Computed values

Formula, Space group, Case, Functional, Remark, Result
CaPdAu2, P4/mmm, 197Au Mössbauer spectrum, r2SCAN, -, Mössbauer quadrupole splitting of gold -1.74 mm/s; principal EFG component Vzz at the Au site -16.2 ×10²¹ V/m²; asymmetry parameter η of the Au EFG tensor 0.27
CdZnTe₂ (100) [zincblende (110)] grown on CsPbF₃ (100), -, -, r²SCAN+rVV10 with HSE06 band edges, this method missed its lab check, CBO (CdZnTe₂ relative to CsPbF₃) -1.56 eV
Ni1 Pt1 Sr6, P-31c, -, r2SCAN, -, asymmetry parameter η of the Sr EFG tensor 0.22; principal EFG component Vzz at the Ni site 0.47 ×10²¹ V/m²
cobalt cyanamide (CoCN₂), P6₃/mmc, at 300 kelvin, r2SCAN, -, 50% quantile of the κL-weighted phonon frequency distribution for a 100 nm grain size 116 cm⁻¹; 90% quantile of the κL-weighted phonon frequency distribution for a 100 nm grain size 256 cm⁻¹